Calculated properties

* Ga2Ir2NiSiTi3 (Amm2): HSE E_mix (ref. Ti3Ir2NiGa3 and Ti3Ir2NiSi3, both P-62m) -18.93 meV atom⁻¹